Computed values

1. ordered HgS0.5Te0.5 in No. 156: PBE+D3(BJ) average volume per atom 30.7 Å³/atom
2. Zr-Al compound Zr2Al in No. 140, (001) biaxial strain, ε = +0.5%: SevenNet-l3i5 (machine-learned potential) average volume per atom 21.2 Å³/atom
3. Ru-Pt-Ni compound Ru2PtNi in No. 156, (0001) biaxial strain, ε = -1.5%: SCAN average volume per atom 12.9 Å³/atom
4. TiMo in Cmmm, -1.6% uniaxial strain along [010]: DFT (PBE) average volume per atom 15.9 Å³/atom